Simulation summary

[r2SCAN meta-GGA] TlY4N3 (P63/mmc): cell volume per atom = 17.9 A^3/atom